Calculations on O2 Pt1 [Fm-3m, no. 225] with r2SCAN yield an average volume per atom of 10.5 Å³/atom.
Calculations on H2 K1 O3 P1 Te1 [Cm, no. 8] (uniaxially strained by -1.2% along [010]) with PET-MAD-S 1.6 (machine-learned potential) yield an average volume per atom of 16.6 Å³/atom.